DFT results

1. 4-atom platinum cluster supported on hydroxylated α-Al2O3(0001) bearing 15.3 bridging OH per square nanometre, lowest flat-lying form: r2SCAN+rVV10 (remark: the flat form isn't level) shortest Pt-Pt distance within the cluster 2.32 Å, shortest distance to a surface O atom 2.07 Å, net Bader charge on the cluster -0.24 e, net Hirshfeld spin moment on the cluster 1.9 μB, adhesion energy against the free cluster frozen in this shape (positive if bound) 2.98 eV
2. Pt5 cluster adsorbed on clean TaC(100), lowest heaped or upright form: r2SCAN+rVV10 shortest Pt-Pt distance within the cluster 2.67 Å, shortest distance to a surface C atom 1.98 Å, net Bader charge on the cluster -1.83 e, net Hirshfeld spin moment on the cluster 0.0 μB, adhesion energy against the free cluster frozen in this shape (positive if bound) 14.27 eV